Computed values

1. Cu(Sc) Σ11 (113)/[1-10] symmetric tilt grain boundary, fcc Cu host with Sc at the boundary, X_Cu substitutional at the GB, distance to GB plane 2.2 Å, one X atom per 0.85 nm²: r2SCAN meta-GGA (remark: this method missed its lab check) dopant or impurity segregation energy, bulk Cu substitutional site as zero (negative if trapped) -0.07 eV